Calculated properties

- InGaZnO4 (amorphous, low density, 5.24 g/cm³), O atom (bonded to 2 In and 2 Ga at 1.86 to 2.33 Å), melt-quench model no. 1, without defects: LAK on r2SCAN geometries (remark: such values missed their lab check; a learned potential made the glass) quadrupole coupling C_Q of ¹⁷O -3.78 MHz